Calculated properties

Crystal & Space group & Case & Theory & Remark & Result \\
\hline
NiCr₂TiO₆ & No. 146 & - & PBEsol+DMFT & - & max. long-lived d moment (PM state) 2.895 Bohr magnetons; maximum instantaneous local moment of a d shell 3.045 Bohr magnetons \\
keatite (SiO₂) & - & -1.5% [001] uniaxial strain & DFT-PBEsol & - & strain averaged over the two transverse directions 0.231 % \\
NiCo₂CuSn₄ & No. 12 & - & DFT-HSE06 & - & E_form 0.08 eV/atom \\
CdHg₂ZnTe₄ & No. 160 & - & WC & doubtful: it includes the strain energy of another functional's geometry & E_form -0.25 eV/atom \\
Ta₅WMn₄ & No. 123 & under an applied pressure of 12 GPa & r2SCAN+rVV10 & - & volume per atom 14.0 Å^3/atom \\
Mg2Fe2Ge2N & C2/m & +1.5% biaxial strain in the (010) plane & PBEsol+DMFT & - & max. long-lived d moment (PM state) 0.376 Bohr magnetons; maximum instantaneous local moment of a d shell 1.815 Bohr magnetons; quasiparticle mass renormalisation 1.426 \\
Ag₂Li₂MoO₄ & No. 12 & constrained to the Na₂Li₂MoO₄ lattice & DFT-HSE06 & - & net magnetization 0.11 μ_B/atom \\
Cr₂In₂C & No. 194 & - & PET-OMat-S (machine-learned potential) & - & volume per atom 15.2 Å^3/atom \\
Pt₃RhCo₆ & No. 156 & - & MACE-MPA-0 (machine-learned potential) & - & volume per atom 13.1 Å^3/atom \\
RuInSe₄ & No. 14 & - & SOGGA & doubtful: it includes the strain energy of another functional's geometry & E_form -0.30 eV/atom \\
RbMgAgTe₂ & No. 119 & - & AM05 & - & volume per atom 31.7 Å^3/atom \\
AgPtCu₂ & No. 13 & - & DFT-r2SCAN & - & shortest Pt–X distance (X in the first shell) 2.627 Å; maximum first-shell bond length around platinum 2.794 Å \\